Formula, Symmetry, Case, Functional, Minimum optical phonon frequency ω_min at the Γ point (imaginary modes negative) [cm⁻¹]
tantalum diarsenide (TaAs₂), P6₂22, pressure: 10 GPa, r2SCAN, 79.39
SiGe, P3m1, -, PET-OMat-S (machine-learned potential), 59.14